First-principles data

We ran HSE06 on an In atom (bonded to 6 O at 2.09 to 2.42 Å; 6.1 Å into the amorphous InGaZnO4 from the interface) in a stack of amorphous SiO2 on amorphous InGaZnO4 (model 2) (remark: one small model of the interface) and found that its intrinsic-atomic-orbital (IAO) charge of In (ground state) is 1.23 e.